{"formula": "GaAlPSb", "sg": "R3m", "case": "(11-20)-oriented surface, 4.1 Å thick film", "xc": "DFT (PBE)", "calculated min. direct gap [eV]": 1.849}
{"formula": "Ni3Al4", "sg": "C2/m", "xc": "BLYP", "density of states within about 0.2 eV of the Fermi energy [states/eV per atom]": 0.479}
{"formula": "MoSiC2", "sg": "P63mc", "xc": "PET-MAD-S 1.6 (machine-learned potential)", "lowest zone-center optical phonon frequency (negative if imaginary) [cm⁻¹]": 88.82}
{"formula": "r-BN", "sg": "R3m", "case": "sheet, 2 layers", "xc": "rVV10", "remark": "doubtful", "conduction band minimum below the vacuum level [eV]": 1.49, "observed": "BN (cubic, F-43m): electron affinity -0.3 eV"}